Computed values

| Formula | Space group | System | Theory | Remark | Total spin moment per cell [Bohr magnetons] | Largest single-site spin moment (m_max) [Bohr magnetons] |
|---|---|---|---|---|---|---|
| Al7P2AsSb4 | R3m | Si substituting for Sb (site 1 of 4), 1 in 16 | r²SCAN | doubtful: the moment doesn't fit the electron count, so bands are partly filled on this k-mesh | 0.553 | 0.051 |